[a mean-field microkinetic model on optB88-vdW//rev-vdW-DF2 (worse than guessing on published processes)] thermal atomic layer deposition of iridium on the Ir(111) surface from Ir(MeCp)(chd) followed by CH3CH2I and then H2, doses: 10 Pa for 2 s then 100 Pa for 10 s then 100 Pa for 10 s, with 5 s purges, chd: 1,3-cyclohexadiene (remark: this model missed its lab check; the model has no sink for the precursor's carbon, so any that stays limits growth; self-limited growth, with solid C favoured): net GPC (Ir, 400 °C) = 0.70 atoms/nm²